crystal; symmetry; system; method; remark; surface energy [J/m²]
ordered Mg7Cd3Zn7Te0.5Se17.5; Cm; (11-1) slab; r2SCAN meta-GGA; may be polar; 0.59
TeF6; R-3; (0001) slab; r²SCAN+rVV10; -; 0.10
Bi2Se; P-3m1; (0001) slab; r²SCAN+D4; -; 0.20
LuCoC2; Amm2; (102) slab, no spin; r2SCAN meta-GGA; -; 1.91
MoTc2B; Cmcm; (010) slab; r2SCAN meta-GGA; -; 2.93
YFeB2; Pnma; (011) slab; r2SCAN meta-GGA; -; 2.02
AlIrO3; P63/mmc; (10-13) slab; r2SCAN meta-GGA; -; 2.41
BaSrScGaSnO3; P4/nmm; (201) slab; r2SCAN meta-GGA; -; 0.69